compound, space group, case, method, remark, ²⁹Si a_iso [MHz], A_dip(²⁹Si) (A∥ = A_iso + 2A_dip) [MHz]
alpha-quartz silicon(IV) oxide, -, "sulfur replacing oxygen next to tin replacing silicon, charge +3, spin 1/2, about C1 symmetry, nucleus: Si with 4 O at 1.57 to 1.75 Å, 2.95 Å from the atom with the most spin", DFT-HSE06, the isotropic part lacks core polarization, 2.16, -0.38
Si₂N₂O (disilicon dinitride oxide), "Cmc2₁, #36", "bismuth replacing silicon, charge -2, spin 1/2, about C1 symmetry, nucleus: Si with 1 O at 1.63 Å and 3 N at 1.64 to 1.79 Å, 2.95 Å from the atom with the most spin", r²SCAN on HSE06 geometries, this charge is never the stable one; the isotropic part lacks core polarization, 4.83, 0.17
4H-carborundum, -, "vanadium replacing silicon next to interstitial carbon, 4H polytype, charge +2, spin 1/2, on the quasi-cubic site of Si, about Cs symmetry, nucleus: Si with 4 C at 1.87 to 1.90 Å, 4.09 Å from the atom with the most spin, mean of 2 alike", r²SCAN on HSE06 geometries, the isotropic part lacks core polarization, -16.6, -2.42
β-trisilicon tetranitride, "P6₃/m, #176", "magnesium replacing silicon next to a silicon-on-nitrogen antisite, charge 0, spin 1/2, on the N site with 3 Si at a mean 1.73 Å, about Cs symmetry, nucleus: Si with 3 N at 1.87 to 1.99 Å, part of the defect, 4.6 Å from the atom with the most spin", DD-PBE0 on HSE06 geometries, the isotropic part lacks core polarization, -0.27, 0.16